Simulation summary

| formula | space group | functional | remark | relative energy vs. the P21/m polymorph [meV atom⁻¹] |
|---|---|---|---|---|
| KHCl2 | R-3m | TM | doubtful: it includes the strain energy of another functional's geometry | 31.47 |
| BaBi2 | Fd-3m | DFT-PBEsol | doubtful | 77.16 |
| AuAg | Pm-3m | DFT-HSE06 | doubtful: it includes the strain energy of another functional's geometry | 39.59 |